Computed values

formula & symmetry & system & method & remark & result \\
\hline
Mg₂Pb₂As₂O₈ClF & C2 & - & mBJ & doubtful & mh* (harmonic average over directions) 5.115 m0 \\
LiBa2CuP2 & P-6m2 & - & HLE16 & - & mh* (harmonic average over directions) 0.321 m0 \\
SnAg₂BeTe₃S & P1 & - & BEEF-vdW & - & mh* (harmonic average over directions) 0.229 m0; alloy formation enthalpy from the I4̄ parent compounds BeAg₂SnS₄ and BeAg₂SnTe₄ 14.03 meV atom⁻¹ \\
Zn2SiF8 & C2/m & - & DFT (PBEsol) & doubtful & mh* (harmonic average over directions) 2.742 m0 \\
AsSe₂ & C2/m & two-dimensional crystal, 2L & r2SCAN+D3(BJ) & - & mh* (harmonic average over directions) 0.244 m0 \\
NbTaY₂O₈ & C2 & - & DFT (PBEsol) & - & mh* (harmonic average over directions) 1.801 m0 \\
Ba4Ca5Se3Te6 & C2 & - & rev-vdW-DF2 & - & mh* (harmonic average over directions) 0.324 m0 \\
GaBiO₃ & Pnma & - & DFT (PBEsol) & - & mh* (harmonic average over directions) 1.190 m0; modulus of rigidity (Hill average) 73.90 GPa; Hill-averaged Young's modulus 194.6 GPa; VRH Poisson's ratio 0.317; longitudinal sound velocity vl (polycrystalline) 5.443 km/s \\